DFT results

With r2SCAN with half a core hole, we obtain for an O atom (neighbours Ga at 1.83 Å (which has 4 O), In at 2.07 Å (6 O), In at 2.13 Å (6 O)) in a-InGaZnO4 (defect-free, quenched sample 8, rearranged to a lower form, 1 eV broadening, energy scale calibrated to ZnO's measured peak) (remark: not checked against measurements; a learned potential made the glass) an absolute height of the 1st of 3 peaks in the oxygen K-edge absorption spectrum of 0.79 Mb, a σ_peak (O K-edge, 2nd of 3 peaks) of 1.00 Mb and a σ_abs at the 3rd of 3 O K-edge peaks of 0.59 Mb.
Calculations on an O atom (neighbours Ga at 1.86 Å (which has 4 O), In at 2.11 Å (5 O), In at 2.17 Å (5 O)) in amorphous In-Ga oxide (In:Ga = 1:1) (defect-free, quenched sample 2, 1 eV broadening, energy scale calibrated to ZnO's measured peak) with r2SCAN with a full core hole (remark: not checked against measurements; a learned potential made the glass) yield an absolute height of the 1st of 3 peaks in the oxygen K-edge absorption spectrum of 1.07 Mb, a σ_peak (O K-edge, 2nd of 3 peaks) of 0.87 Mb and a σ_abs at the 3rd of 3 O K-edge peaks of 0.37 Mb.
With r2SCAN with half a core hole, we obtain for an O atom (neighbours Ga at 1.84 Å (which has 4 O), In at 2.14 Å (4 O), In at 2.26 Å (5 O)) in amorphous 1:2:1 indium-gallium-zinc oxide (defect-free, quenched sample 2, 1 eV broadening, energy scale calibrated to ZnO's measured peak) (remark: not checked against measurements; a learned potential made the glass) an absolute height of the 1st of 2 peaks in the oxygen K-edge absorption spectrum of 0.93 Mb and a σ_peak (O K-edge, 2nd of 2 peaks) of 1.27 Mb.
Calculations on the mean spectrum of 32 random O atoms in amorphous In-Ga-Zn oxide (In:Ga:Zn = 1:1:2) (defect-free, 1 eV broadening, energy scale calibrated to ZnO's measured peak) with LAK with a full core hole on r2SCAN geometries (remark: not checked against measurements; a learned potential made the glass) yield a σ_peak of the O K-edge absorption (single peak) of 0.91 Mb.
Calculations on an O atom (neighbours Ga at 1.91 Å (which has 4 O), Ga at 1.94 Å (4 O), Zn at 2.16 Å (4 O), In at 2.31 Å (5 O)) in amorphous In-Ga-Zn oxide (In:Ga:Zn = 2:1:1) (defect-free, quenched sample 1, 1 eV broadening, energy scale calibrated to ZnO's measured peak) with r2SCAN with a full core hole (remark: not checked against measurements; a learned potential made the glass) yield an absolute height of the 1st of 3 peaks in the oxygen K-edge absorption spectrum of 1.09 Mb, a σ_peak (O K-edge, 2nd of 3 peaks) of 0.85 Mb and a σ_abs at the 3rd of 3 O K-edge peaks of 0.95 Mb.
Calculations on an O atom (of a hydroxyl; neighbours In at 2.19 Å (which has 6 O), In at 2.21 Å (6 O), In at 2.44 Å (6 O); H at 0.966 Å; 0.97 Å from the defect) at interstitial H (charge +1; as a hydroxyl; nearest metals Zn at 2.3 Å, In at 2.6 Å, In at 2.7 Å, In at 2.7 Å and Zn at 3.0 Å) in amorphous 5:1:3 indium-gallium-zinc oxide (1 eV broadening, energy scale calibrated to ZnO's measured peak) with LAK with a full core hole on r2SCAN geometries (remark: not checked against measurements; a learned potential made the glass) yield an absolute height of the 1st of 3 peaks in the oxygen K-edge absorption spectrum of 1.41 Mb, a σ_peak (O K-edge, 2nd of 3 peaks) of 0.72 Mb and a σ_abs at the 3rd of 3 O K-edge peaks of 0.61 Mb.
With LAK with a full core hole on r2SCAN geometries, we obtain for an O atom (neighbours Zn at 1.90 Å (which has 4 O), In at 2.05 Å (5 O), In at 2.06 Å (6 O)) in amorphous In-Ga-Zn oxide (In:Ga:Zn = 3:1:2) (defect-free, quenched sample 1, 1 eV broadening, energy scale calibrated to ZnO's measured peak) (remark: not checked against measurements; a learned potential made the glass) an absolute height of the 1st of 4 peaks in the oxygen K-edge absorption spectrum of 0.98 Mb, a σ_peak (O K-edge, 2nd of 4 peaks) of 0.66 Mb, a σ_abs at the 3rd of 4 O K-edge peaks of 0.65 Mb and a σ_peak (O K-edge, peak 4 of 4) of 0.40 Mb.
With r2SCAN with half a core hole, we obtain for an O atom (neighbours Ga at 1.86 Å (which has 5 O), Ga at 1.89 Å (4 O), Ga at 1.91 Å (5 O); 2.31 Å from the defect) at an O vacancy (charge +2; the missing O was bonded to 4 Ga; nearest metals Ga at 1.9 Å, Ga at 2.1 Å, Ga at 2.4 Å, Ga at 2.6 Å and Ga at 3.1 Å) in amorphous Ga2O3 (1 eV broadening, energy scale calibrated to ZnO's measured peak) (remark: not checked against measurements; a learned potential made the glass) an absolute height of the 1st of 3 peaks in the oxygen K-edge absorption spectrum of 1.27 Mb, a σ_peak (O K-edge, 2nd of 3 peaks) of 1.13 Mb and a σ_abs at the 3rd of 3 O K-edge peaks of 0.51 Mb.